DFT results

AgAuIn4 [P-6m2], 1 + 1 superlattice by PET-OMAD-S (machine-learned potential) => formation energy per atom -0.03 eV per atom
Bi₄Te₂S [R3̄m, #166] by DFT-LDA (remark: doubtful: it includes the strain energy of another functional's geometry) => formation energy per atom -0.20 eV per atom